ordered Cd<sub>0.5</sub>Zn<sub>0.5</sub>GeAs<sub>0.5</sub>P<sub>1.5</sub> (space group P1, triclinic), (02-1) facet
functional: DFT-r2SCAN
remark: may be polar
E<sub>surf</sub>: 0.9 J m⁻²

HgZnSe2 (space group Pna21), (120) surface
functional: DFT-r2SCAN
E<sub>surf</sub>: 0.2 J m⁻²

NbSe<sub>2</sub>I<sub>2</sub> (space group C2/m, monoclinic), (11-2) facet
functional: r2SCAN+rVV10
E<sub>surf</sub>: 0.2 J m⁻²

Zr<sub>6</sub>RuOs<sub>2</sub> (space group I4/mcm, tetragonal), (001) facet
functional: DFT-r2SCAN
E<sub>surf</sub>: 2.0 J m⁻²

LuBiTe<sub>3</sub> (space group Fddd, orthorhombic), (111) facet
functional: DFT-r2SCAN
E<sub>surf</sub>: 0.2 J m⁻²

BaPd<sub>2</sub>Al<sub>2</sub> (space group P4/nmm, tetragonal), (112) facet
functional: DFT-r2SCAN
E<sub>surf</sub>: 0.8 J m⁻²

ScCuAl<sub>4</sub> (space group I4/mmm, tetragonal), (118) facet
functional: DFT-r2SCAN
E<sub>surf</sub>: 1.4 J m⁻²

Lu5Zr2TiN8 (space group P-3m1), (0001) surface
functional: DFT-r2SCAN
E<sub>surf</sub>: 1.7 J m⁻²

ZnPCl (space group P63/mmc), (10-10) surface
functional: DFT-r2SCAN
E<sub>surf</sub>: 0.1 J m⁻²

CuPS (space group Pnma), (100) surface
functional: DFT-r2SCAN
E<sub>surf</sub>: 0.5 J m⁻²

Sc<sub>3</sub>AsSe<sub>3</sub> (space group I4<sub>1</sub>32, cubic), (110) facet
functional: r2SCAN+rVV10
E<sub>surf</sub>: 0.8 J m⁻²

OsTe<sub>3</sub> (space group Pnnm, orthorhombic), (101) facet
functional: r2SCAN+rVV10
E<sub>surf</sub>: 0.8 J m⁻²

α-CaSiO<sub>3</sub> (space group C2/c, monoclinic), (021) facet
functional: DFT-r2SCAN
remark: may be polar
E<sub>surf</sub>: 1.1 J m⁻²

KVCl<sub>6</sub> (space group C2/c, monoclinic), (20-3) facet
functional: DFT-r2SCAN
remark: perhaps lowered by a distortion
E<sub>surf</sub>: 0.1 J m⁻²

Na9Sr(CN2)5(N3) (space group P4/mmm), (101) surface
functional: DFT-r2SCAN
E<sub>surf</sub>: 0.6 J m⁻²

Zr<sub>4</sub>Ni<sub>4</sub>GaGe<sub>2</sub>As (space group I-42m, tetragonal), (110) facet, NSP calculation
functional: DFT-r2SCAN
remark: may be polar
E<sub>surf</sub>: 2.2 J m⁻²

Li<sub>10</sub>Au<sub>3</sub>Zn<sub>4</sub>GaAl<sub>2</sub>As<sub>10</sub> (space group C222, orthorhombic), (150) facet
functional: DFT-r2SCAN
E<sub>surf</sub>: 0.6 J m⁻²

MgMoN2 (space group P63/mmc), (10-13) surface
functional: DFT-r2SCAN
E<sub>surf</sub>: 2.8 J m⁻²

Na3BSe3 (space group P63/m), (10-11) surface
functional: DFT-r2SCAN
E<sub>surf</sub>: 0.2 J m⁻²

BeAl<sub>2</sub>SiN<sub>4</sub> (space group I-4, tetragonal), (100) facet
functional: r2SCAN+rVV10
E<sub>surf</sub>: 4.8 J m⁻²

K<sub>2</sub>NaAgAl<sub>4</sub>S<sub>8</sub> (space group P2<sub>1</sub>/c, monoclinic), (101) facet
functional: r2SCAN+rVV10
E<sub>surf</sub>: 0.7 J m⁻²

LiBTe2 (space group I-42d), (101) surface
functional: DFT-r2SCAN
E<sub>surf</sub>: 0.3 J m⁻²

LiNbO<sub>2</sub>F<sub>2</sub> (space group P2<sub>1</sub>, monoclinic), (20-1) facet
functional: DFT-r2SCAN
E<sub>surf</sub>: 0.6 J m⁻²

TiCuGe (space group Pnma, orthorhombic), (210) facet
functional: r2SCAN+rVV10
E<sub>surf</sub>: 1.7 J m⁻²